WRh3 [No. 194], Sn-on-W substitution, 25% Sn doping | vdW-DF3-opt1 | density of states N(E) averaged over approximately EF ± 0.4 eV: 0.766 states/eV per atom
Sc2NiAg [P4/mmm], neutral Sc vacancy, 32-atom cell | r2SCAN+rVV10 | density of states N(E) averaged over approximately EF ± 0.4 eV: 0.672 states/eV per atom
NbRh [P4/mmm], Re substituting for Nb, 1 in 16 | EV93 | density of states N(E) averaged over approximately EF ± 0.4 eV: 0.808 states/eV per atom
Nb6PtAg [No. 200], Li-on-Ag substitution, 1/4 substitution | r2SCAN+rVV10 | density of states N(E) averaged over approximately EF ± 0.4 eV: 0.970 states/eV per atom
MgY2Ni9 [C2/m] | r²SCAN | density of states N(E) averaged over approximately EF ± 0.4 eV: 0.790 states/eV per atom | spin polarisation near the Fermi level: -38.25 % | maximum site-projected spin moment: 0.428 μ_B
K2RuF6 [No. 164], neutral vacancy on the K sublattice, calculated in a cell of 27 atoms | LDA | density of states N(E) averaged over approximately EF ± 0.4 eV: 0.458 states/eV per atom | spin polarisation near the Fermi level: -99.01 % | total spin magnetic moment of the cell: 7 μ_B | maximum site-projected spin moment: 1.615 μ_B
Bi4SeS2 [C2/m] | rev-vdW-DF2 | density of states N(E) averaged over approximately EF ± 0.4 eV: 0.210 states/eV per atom | alloy formation enthalpy from the R-3m parent compounds Bi4Se3 and Bi4S3: 11.13 meV per atom
Hf3VS8 [No. 10], Ta-on-Hf substitution (site 1 of 3), 1/6 substitution | TM | density of states N(E) averaged over approximately EF ± 0.4 eV: 0.339 states/eV per atom | spin polarisation near the Fermi level: 57.64 % | total spin magnetic moment of the cell: 2.353 μ_B | maximum site-projected spin moment: 1.223 μ_B
Fr2KAgF6 [Fm-3m], neutral F vacancy, 30-atom cell | SG4 | density of states N(E) averaged over approximately EF ± 0.4 eV: 0.455 states/eV per atom
SrMgAgAl2 [No. 44], neutral vacancy on the Al sublattice (5-fold site), calculated in a cell of 25 atoms | PBEsol | density of states N(E) averaged over approximately EF ± 0.4 eV: 0.525 states/eV per atom
CaMgNiGe2 [I-4m2], neutral O interstitial, 25-atom cell | r2SCAN-L | density of states N(E) averaged over approximately EF ± 0.4 eV: 0.444 states/eV per atom
Mn2Co3Ni3 [No. 99] | LDA (remark: doubtful) | density of states N(E) averaged over approximately EF ± 0.4 eV: 1.358 states/eV per atom | spin polarisation near the Fermi level: 42.33 % | maximum site-projected spin moment: 2.728 μ_B
TaNb2Ru5 [Pbam] | HSE06 | density of states N(E) averaged over approximately EF ± 0.4 eV: 0.326 states/eV per atom
tantalum diselenide [No. 187], W-on-Ta substitution (site 2 of 3), 1/16 substitution | HSE06+D3(BJ) (remark: doubtful: the cells may differ in a second way, such as a distortion that only some of them made, so their differences needn't come from the stated change) | density of states N(E) averaged over approximately EF ± 0.4 eV: 0.493 states/eV per atom
TaWV2S8 [P-6m2], Cl substituting for S (site 4 of 4), 1 in 24 | MS0 | density of states N(E) averaged over approximately EF ± 0.4 eV: 0.402 states/eV per atom | spin polarisation near the Fermi level: 6.15 % | total spin magnetic moment of the cell: 7.512 μ_B | maximum site-projected spin moment: 1.170 μ_B
ZrV2B2 [I4/mmm] | r2SCAN+SOC | density of states N(E) averaged over approximately EF ± 0.4 eV: 0.495 states/eV per atom
Y3Mn4Sn4 [No. 71] | HSE06 | density of states N(E) averaged over approximately EF ± 0.4 eV: 0.417 states/eV per atom | spin polarisation near the Fermi level: -57.21 % | maximum site-projected spin moment: 4.278 μ_B
NiAg2Cu2Al5 [No. 8] | r²SCAN | density of states N(E) averaged over approximately EF ± 0.4 eV: 0.234 states/eV per atom
La5Pb3Sb [No. 193], neutral vacancy on the Pb sublattice, calculated in a cell of 36 atoms | PBEsol | density of states N(E) averaged over approximately EF ± 0.4 eV: 0.983 states/eV per atom
Ti3Ta2Nb2Ru7 [No. 6] | r²SCAN | density of states N(E) averaged over approximately EF ± 0.4 eV: 0.511 states/eV per atom
ordered Sc2As0.5Sb0.5Bi [No. 10], Te-on-Sb substitution, 1/4 substitution | HSE06 | density of states N(E) averaged over approximately EF ± 0.4 eV: 0.174 states/eV per atom
Mg2RuGa3 [R-3m], Zn substituting for Ga, 1 in 12 | r2SCAN+D3(BJ) | density of states N(E) averaged over approximately EF ± 0.4 eV: 0.364 states/eV per atom
Sr5Si2As [No. 140], neutral vacancy on the Si sublattice, calculated in a cell of 32 atoms | HSE06 | density of states N(E) averaged over approximately EF ± 0.4 eV: 0.333 states/eV per atom
Ag2CuSnSe4 [No. 82] | PBEsol | density of states N(E) averaged over approximately EF ± 0.4 eV: 0.502 states/eV per atom
TaW3Se7Te [No. 156], Mo-on-W substitution (site 1 of 3), 16.7% Mo doping | LDA (remark: doubtful: the cells may be in different spin or electronic states, so their differences needn't come from the stated change) | density of states N(E) averaged over approximately EF ± 0.4 eV: 0.266 states/eV per atom
Zr6PdSn2 [No. 157], In-on-Sn substitution, 1/6 substitution | HISS | density of states N(E) averaged over approximately EF ± 0.4 eV: 0.613 states/eV per atom
SrIrNi [No. 74], Ag-on-Ir substitution, 1/12 substitution | HSE06 | density of states N(E) averaged over approximately EF ± 0.4 eV: 0.458 states/eV per atom
Ca2Ag2Al3Ga3 [C2] | PBEsol | density of states N(E) averaged over approximately EF ± 0.4 eV: 0.329 states/eV per atom | alloy formation enthalpy from the I4mm parent compounds CaAgGa3 and CaAgAl3: -36.31 meV per atom
Mn2Fe2Pd5PtNi6 [No. 69] | SOGGA11 | density of states N(E) averaged over approximately EF ± 0.4 eV: 0.850 states/eV per atom | spin polarisation near the Fermi level: -21.58 % | maximum site-projected spin moment: 3.510 μ_B
Zr6Ti12O [No. 166], neutral vacancy on the Ti sublattice (13-fold site), calculated in a cell of 38 atoms | PBEsol | density of states N(E) averaged over approximately EF ± 0.4 eV: 1.218 states/eV per atom
AuCu2 [No. 194], Ag-on-Au substitution, 8.33% Ag doping | HSE06 | density of states N(E) averaged over approximately EF ± 0.4 eV: 0.228 states/eV per atom
Ni2CuSn [No. 123], neutral vacancy on the Ni sublattice, calculated in a cell of 32 atoms | HSE06 | density of states N(E) averaged over approximately EF ± 0.4 eV: 0.349 states/eV per atom